Simulation summary

crystal	case	theory	remark	surface reaction barrier from the adsorbed reactant, E_act [eV]	ETS relative to separated reactants [eV]	reverse activation barrier with an intermediate as starting state [eV]	overall energy barrier including desorption (largest rise from any state to a later one) [eV]
hydroxylated α-Al2O3(0001), with 15.3 bridging OH per nm²	reaction O-H* + SiMe3(OMe) → O-SiMe3* + MeOH (first ligand exchange), 1.37 nm² cell	HSE06-D3(BJ)//r2SCAN+rVV10	r2SCAN+rVV10 missed its lab check on barriers	1.59	0.79	0.20	2.24